Calculated properties

At the PBEsol (partly with r2SCAN force constants) + T-matrix and Boltzmann transport level, gallium on the carbon site (GaC) in beta-SiC (q = -1, no scattering by free electrons or holes) (remark: the same calculation in r2SCAN missed its lab check on dopants that give free carriers; the defect's scattering is probably a little low; may not be converged in the phonon mesh) shows a lattice thermal conductivity at room temperature for a defect concentration of 1 × 10¹⁷ cm⁻³ of 479 W m⁻¹ K⁻¹, a lattice thermal conductivity at room temperature for a defect concentration of 1 × 10¹⁸ cm⁻³ of 452 W m⁻¹ K⁻¹, a phonon contribution to the thermal conductivity at room temperature with 1 × 10¹⁹ defects per cm³ of 353 W m⁻¹ K⁻¹ and a lattice heat conductivity for 1 × 10²⁰ defects per cubic centimetre at room temperature of 188 W m⁻¹ K⁻¹.